First-principles data

| Compound | System | Method | Result |
|---|---|---|---|
| ligand-exchange pathway from WBr5 + Al(CH3)3 to W(CH3)Br4 + Al(CH3)2Br in the gas phase | - | ωB97X-D3(BJ) | length of the reacting W–Br bond in the first reactant 2.39 angstrom; BO_Mayer(W–Br) of the reacting bond in reactant 1 1.20; W partial charge in the first reactant (Hirshfeld scheme) 0.39 e; r(Al-C) for the reacting bond of reactant 2 1.96 angstrom; Mayer bond order in reactant 2 of the Al–C bond involved in the reaction 1.05; Hirshfeld charge of the aluminum atom in the second reactant 0.59 e |
| post-reaction complex for the gas-phase ligand metathesis WBr5 + GeH4 → WHBr4 + GeH3Br | doublet | ωB97X-D3(BJ) | tungsten–bromine distance for the bond that the reaction cleaves 2.78 angstrom; Mayer bond order of the reaction's scissile W–Br bond 0.41; germanium–hydrogen distance for the bond that the reaction cleaves 2.59 angstrom; Mayer bond order of the reaction's scissile Ge–H bond 0.03; r_W–H (bond formed during the reaction) 1.68 angstrom; Mayer bond order of the new W–H bond made by the reaction 0.87 |
| ligand-exchange pathway from WBr5 + AlI3 to WBr4I + AlBrI2 in the gas phase | - | ωB97X-D3(BJ) | length of the reacting W–Br bond in the first reactant 2.39 angstrom; BO_Mayer(W–Br) of the reacting bond in reactant 1 1.20; W partial charge in the first reactant (Hirshfeld scheme) 0.39 e; r(Al-I) for the reacting bond of reactant 2 2.43 angstrom; Mayer bond order in reactant 2 of the Al–I bond involved in the reaction 1.29; Hirshfeld charge of the aluminum atom in the second reactant 0.35 e |